Computed values

crystal & symmetry & system & theory & remark & result \\
\hline
Fe3Ir & R-3m & (0001) surface, 4.3 Å film & r2SCAN & - & total magnetic moment per atom 2.54 μB/atom \\
orthorhombic ZrNb3Ta2Au4 & Amm2 & - & PBEsol & - & enthalpy of formation -0.23 eV per atom \\
LaYPS & R3m & (11-20) surface, 6.1 Å film & HSEsol+SOC & - & DOS near EF (about ±0.2 eV) 0.322 states/eV per atom \\
tetragonal Ge4Si3 & I-4m2 & neutral Si-site vacancy (V_Si) (site 1 of 3), Si-rich environment, 70 atoms per supercell & LDA & doubtful: it includes the strain energy of another functional's geometry & formation energy 3.17 eV \\
orthorhombic Ti2Sn(001) & Pnma & 17.1 Å thick film & SG4 & doubtful: it includes the strain energy of another functional's geometry & surface energy σ 2.01 J/m² \\
tetragonal Pt8Pd(110) & I4/mmm & 17.6 Å thick film & PBEsol & - & surface energy σ 2.26 J/m² \\
orthorhombic SrAg2InGa(010) & Imm2 & 4.5 Å thick film & HSE06 & doubtful: it includes the strain energy of another functional's geometry & surface energy σ 0.75 J/m² \\
tetragonal W2RhCo & I4/mmm & Rh-site Ag (Ag_Rh), site fraction 1/8 & rMS-RPBEl & - & DOS near EF (about ±0.4 eV) 0.589 states/eV per atom \\
tetragonal BaAu3Si & I4mm & Au-site Pt (Pt_Au) (9-fold site), site fraction 1/15 & PET-OMat-S (machine-learned potential) & - & energy of substitution -0.24 eV \\
Ca3PdAg2 & P4/mmm & neutral Ag vacancy, 24-atom cell, from the pure elements & HSE06 & doubtful: it includes the strain energy of another functional's geometry & formation energy 0.64 eV \\
orthorhombic Ti4ZnN2 & Cmcm & neutral Zn antisite on the Ti site (Zn_Ti) (14-fold site), 42-atom simulation cell & PBEsol & - & DOS near EF (about ±0.4 eV) 0.480 states/eV per atom \\
TiFeCoSn & F-43m & (110) surface, 8.5 Å film & r²SCAN+rVV10 & doubtful & surface energy σ 1.95 J/m² \\
CoPt4Pd & P4/mmm & - & PET-OMat-S (machine-learned potential) & - & elastic tensor component C44 74.08 GPa; Poisson's ratio (Voigt–Reuss–Hill average) 0.351; aggregate compressional wave velocity VP 4.075 km/s; transverse elastic wave velocity in the polycrystal 1.950 km/s; elastic-constant Debye temperature TD 265.9 K \\
Zn2CdHgTe3Se & Cm & - & PBEsol & - & V/N 29.5 Å^3/atom \\
CsAuSe2S & C2/c & neutral Se vacancy, 30-atom cell, from the pure elements & SCAN+rVV10 & doubtful: it includes the strain energy of another functional's geometry & formation energy 0.51 eV \\
trigonal Ti2V4W3(0001) & P-3m1 & 8.0 Å thick film & PBEsol & - & workfunction 4.30 eV \\
orthorhombic Pd5Au2Cu & Pbam & neutral Pd antisite on the Cu site (Pd_Cu), 32-site supercell, all Δμ = 0 relative to the elemental phases & r²SCAN+SOC & doubtful: it includes the strain energy of another functional's geometry & formation energy 0.21 eV \\
monoclinic Hf2ZrTaS8 & C2/m & 2D sheet, 2-layer-thick film & rVV10 & - & DOS near EF (about ±0.2 eV) 0.401 states/eV per atom \\
tetragonal CaZn11 & I41/amd & Zn-site Mg (Mg_Zn) (site 1 of 3), site fraction 1/22 & PBEsol & - & energy of substitution -0.28 eV \\
rhombohedral InGa6P5As2 & R3m & neutral P-site vacancy (V_P) (site 1 of 5), 42-site supercell, all Δμ = 0 relative to the elemental phases & PBEsol & - & formation energy 3.41 eV \\
Pb3S2Se & P21/m & (010) surface, 8.4 Å film & WC & doubtful: it includes the strain energy of another functional's geometry & surface energy σ 0.40 J/m² \\
monoclinic Ba4Au2AsP & P2/m & neutral Cu interstitial (Cu_i), 32-site supercell, all Δμ = 0 relative to the elemental phases & r2SCAN & - & formation energy 0.71 eV \\
Y2ScCu3 & P4/mmm & (101) surface, 12.7 Å film & HSE06 & - & workfunction 3.28 eV \\
In2HfCl2Br4 & C2/m & - & optB88-vdW & doubtful: it includes the strain energy of another functional's geometry & enthalpy of formation -1.57 eV per atom \\